DFT results

monoclinic TiSi17N24 in #6 (start: r²SCAN) was studied in GW (G₀W₀@r2SCAN), where its computed band gap equals 4.2 eV.

monoclinic SnOF2 in #15 was studied in HSE06, where its computed band gap equals 3.6 eV.